Computed values

We ran rigid-ion Morse (force field) on MgSiO3 in C2/m (+1.5% uniaxial strain along [010]) and found that its energy relative to the unstrained cell is 2.026 meV/atom and its uniaxial stress, positive in tension is 4.226 GPa.

When Nb1 V1 in Cmmm is calculated with LAK, the density of states within about 0.2 eV of the Fermi level is 1.510 states/eV per atom and the mean Fermi velocity is 4.072 10⁵ m/s.

We ran PBEsol on Ba1 Hf1 O2 S1 in P4/mmm and found that its formation energy is -2.75 eV/atom.

When Ge1 O6 Si2 in C2 (ε_[100] = +3%, uniaxial) is calculated with PBE, the calculated smallest direct gap is 4.660 eV.

We ran GFN1-xTB (tight binding) on Al8 As7 Sb1 in Pm (ε_[010] = -2.4%, uniaxial) and found that its volume is 21.8 Å³/atom.

When CsAlO2 in Fd-3m is calculated with PBEsol, the calculated smallest direct gap is 4.378 eV.

Measurements on MnCr2O4 (Fd-3m) find a saturation moment per atom of 0.171 μB (spinel). When MnCr2O4 (manganese chromite) in Fd-3m is calculated with HSEsol, the net magnetic moment is 0.14 μB/atom.

When Mo1 S1 Se3 Ti1 in P3m1 is calculated with PBE+D3(BJ), the formation energy is -0.91 eV/atom.

We ran LDA on Al1 In1 O3 in I4/mcm and found that its mean electron effective mass is 0.23 m_e.

When SnGeSi2O8 in C2 is calculated with HSE06@PBE, the calculated smallest direct gap is 5.148 eV.

When O8 Ti3 Zr1 in P-4m2 (ε_[001] = +1.5%, uniaxial) is calculated with rigid-ion Morse (force field), the energy relative to the unstrained cell is 1.415 meV/atom and the uniaxial stress, positive in tension is 2.453 GPa.

When As2 Pb1 Sn1 in R3m is calculated with PBE+D3(BJ), the volume is 33.7 Å³/atom.